Simulation summary

Formula & Symmetry & System & Functional & ΔE_F* (r2SCAN) [eV] \\
\hline
Zr3S & P42/n & (110) surface & DFT-r2SCAN & -2.955 \\
monoclinic Fe5 Ga2 Si1 & C2/m, #12 & (010) facet, slab: large & DFT-r2SCAN & -1.129 \\
Zr2Ni12P7 & P-6 & (12-31) surface & DFT-r2SCAN & -1.831 \\
trigonal N2 O1 Ti6 & P$\bar{3}$1m, #162 & (2$\bar{1}$$\bar{1}$1) facet & DFT-r2SCAN & -3.188 \\